Calculated properties

With r2SCAN+rVV10, we obtain for one Bi atom on free-standing monolayer h-BN with a six-atom hole (one ring) whose 6 rim atoms each carry one H (where it lands) (remark: this method missed its lab check) a distance from the sheet's mid-plane of 2.89 Å.

With RPBE on r2SCAN geometries, we obtain for a Ti dopant on a Si site (TiSi) in nickel monosilicide in Pnma (remark: not checked against measurements) a solution energy (against bulk Ti and bulk Si) of 0.56 eV.